Calculated properties

aqueous [Mn(C2HO4)(H2O)4]⁺, octahedral, sextet, ligand bound by 2 carboxyl O, protonated at carboxyl O; ligand, in any protonation state: oxalate
functional: ωB97M-V/SMD//B3LYP-D4 with 12 explicit outer waters
total intrinsic atomic orbital (IAO) charge on the outer waters: 0.44 e

[Ge(H2PO4)(OH)(H2O)](aq), trigonal pyramidal, singlet, ligand bound by 1 phosphoryl O, protonated at phosphoryl O ×2; ligand, in any protonation state: phosphate
functional: ωB97M-V/SMD//B3LYP-D4 with 12 explicit outer waters
total intrinsic atomic orbital (IAO) charge on the outer waters: 0.15 e

[Te(C3H3O4)(OH)3(H2O)](aq), square pyramidal, singlet, ligand bound by 1 carboxyl O, protonated at carboxyl O; ligand, in any protonation state: malonate
functional: ωB97M-V/SMD//B3LYP-D4 with 12 explicit outer waters
total intrinsic atomic orbital (IAO) charge on the outer waters: 0.00 e

[V(NH2OH)(H2O)5]³⁺ dissolved in water, octahedral, triplet, ligand bound by 1 O on N, protonated at amine N; ligand, in any protonation state: hydroxylamine
functional: ωB97M-V/SMD//B3LYP-D4 with 12 explicit outer waters
total intrinsic atomic orbital (IAO) charge on the outer waters: 0.90 e

[Y(H3SiO4)2(H2O)6]⁺ dissolved in water, dodecahedral, singlet, ligand bound by 2 O, protonated at O ×6; ligand, in any protonation state: silicate
functional: ωB97M-V/SMD//B3LYP-D4 with 12 explicit outer waters
total intrinsic atomic orbital (IAO) charge on the outer waters: 0.43 e

aqueous [Rh(C2H8N2)(H2O)4]³⁺, octahedral, singlet, ligand bound by 2 amine N; ligand, in any protonation state: ethylenediamine
functional: ωB97M-V/SMD//B3LYP-D4 with 12 explicit outer waters
total intrinsic atomic orbital (IAO) charge on the outer waters: 0.69 e